Calculated properties

HSE06 run on Sc4C3 (I-43d), Rh substituting for Sc, 1 in 16 finished: energy of substitution = 2.30 eV
SevenNet-l3i5+D3(BJ) (machine-learned potential) run on BiB2O4F (P32), Ge substituting for B (next to 1 F and 3 O), 1 in 6 finished: energy of substitution = 3.81 eV
PBEsol run on V3Co (Pm-3n), Zn substituting for Co, 1 in 8 finished: energy of substitution = 1.04 eV
PET-OMat-S (machine-learned potential) run on NbRhCoGa (F-43m), Sn substituting for Ga, 1 in 8 finished: energy of substitution = 0.75 eV
r²SCAN run on trigonal LaCuCdAs2 (P3m1), Zn at the Cu position (Zn_Cu), 1 of 6 replaced finished: energy of substitution = 0.20 eV
PBEsol run on tetragonal HfCo4Ge6 (I-42m), Zn at the Ge position (Zn_Ge) (site 1 of 2), 1 of 18 replaced finished: energy of substitution = -0.01 eV
r2SCAN+SOC run on orthorhombic Ca4Cu3Al (Pmm2), Pt at the Cu position (Pt_Cu) (site 1 of 3), 1 of 12 replaced (remark: doubtful: it includes the strain energy of another functional's geometry) finished: energy of substitution = -1.97 eV
HSE06 run on double perovskite La2NiRuO6, Sb at the Ni position (Sb_Ni), 1 of 4 replaced (remark: doubtful: it includes the strain energy of another functional's geometry) finished: energy of substitution = 1.55 eV
PBEsol run on PtMn (P4/mmm), Ru substituting for Mn, 1 in 16 finished: energy of substitution = 1.12 eV
HSE06 run on cubic TiTaMoRh (F-43m), Cr at the Mo position (Cr_Mo), 1 of 8 replaced (remark: doubtful: it includes the strain energy of another functional's geometry) finished: energy of substitution = 1.33 eV
HSE06 run on monoclinic ordered InTe0.25S0.75 (Pm), Sb at the Te position (Sb_Te), 1 of 4 replaced (remark: doubtful: it includes the strain energy of another functional's geometry) finished: energy of substitution = 1.84 eV
PET-OMat-S (machine-learned potential) run on monoclinic Ga3NPSb (C2), Se at the Sb position (Se_Sb), 1 of 5 replaced finished: energy of substitution = -1.12 eV
MACE-MPA-0 (machine-learned potential) run on orthorhombic MgCrFe2B4 (Pmmm), N at the B position (N_B) (3-fold site), 1 of 16 replaced finished: energy of substitution = 1.90 eV
r²SCAN run on triclinic Sc6As2P3S (P-1), Ti at the Sc position (Ti_Sc) (next to 1 As, 3 P and 2 S), 1 of 18 replaced finished: energy of substitution = 1.57 eV
PBEsol run on A15 Nb3Te, Cd at the Nb position (Cd_Nb), 1 of 24 replaced finished: energy of substitution = 2.49 eV
r2SCAN+D3(BJ) run on beta-As2Te3, Lu at the Te position (Lu_Te) (3-fold site), 1 of 21 replaced finished: energy of substitution = -1.75 eV
rVV10 run on 2H-TaSe2, Au at the Ta position (Au_Ta), 1 of 8 replaced finished: energy of substitution = 2.68 eV
PBEsol run on tetragonal MgYSc4 (P4/mmm), La at the Y position (La_Y), 1 of 4 replaced finished: energy of substitution = 0.07 eV
r²SCAN run on trigonal ordered Mg0.125Zn0.875S0.625Se0.375 (P3m1), As at the S position (As_S) (site 5 of 5), 1 of 15 replaced finished: energy of substitution = 2.90 eV
TM run on orthorhombic Ag2O3 (Fdd2), vanadium at the Ag position, 1 of 12 replaced (remark: doubtful: it includes the strain energy of another functional's geometry) finished: energy of substitution = -6.88 eV
PET-OMat-S (machine-learned potential) run on tetragonal NbIr (P4/mmm), vanadium at the Nb position, 1 of 16 replaced finished: energy of substitution = 0.11 eV
r²SCAN run on La2PtCu3 (Fmmm), Au substituting for Pt, 1 in 6 finished: energy of substitution = 0.64 eV
MACE-MPA-0 (machine-learned potential) run on Ca5Pt2 (P-1), Sc substituting for Ca (10-fold site), 1 in 20 finished: energy of substitution = 0.26 eV
HSE06 run on cubic VIr3 (Pm-3m), Sb at the vanadium position (Sb_V), 1 of 8 replaced (remark: doubtful: it includes the strain energy of another functional's geometry) finished: energy of substitution = 2.04 eV